Vacancy-assisted Be migration in TiSi2 (titanium disilicide) (Cmcm, no. 63) (substituting for Si, with an Si vacancy partner, cell setting a < c < b) was studied in r²SCAN, where its Bader charge on Be at the saddle point equals 0.86 e, its magnetic moment of Be at the transition state equals 0 μB, its saddle-point relaxation volume equals -7.7 Å3, its shortest Be–Ti separation in the transition-state geometry equals 2.49 Å and its shortest Be–Si separation in the transition-state geometry equals 2.59 Å. Be migration by the interstitial mechanism in IrO2 (P42/mnm) was studied in r²SCAN, where its Bader charge on Be at the saddle point equals 1.75 e, its magnetic moment of Be at the transition state equals 0 μB, its saddle-point relaxation volume equals 7.4 Å3 and its shortest Be–O separation in the transition-state geometry equals 1.54 Å.